Q: What does r2SCAN meta-GGA give for RhSi on top of Si(110), with As segregation?
A: The interface energy is 1.07 J/m².

Task: estimate the r2SCAN+rVV10 result for BeO(11−20) with a K(110) overlayer (remark: this method failed a lab check: a work of adhesion's change between two substrates).
Answer: work of separation 0.18 J/m², work of adhesion (at most twice the metal's surface energy) 0.18 J/m² and contact angle 69 degrees